DFT results

Calculations on an O atom (bonded to 1 In and 2 Ga at 1.84 to 2.18 Å) in a-InGaZnO4 at a low density of 5.53 g/cm³ (quenched structure 8, no defects) with r²SCAN (remark: such values missed their lab check; a learned potential made the glass) yield a ¹⁷O quadrupolar coupling constant C_Q of 6.13 MHz and an asymmetry parameter η of the electric field gradient tensor of 0.05.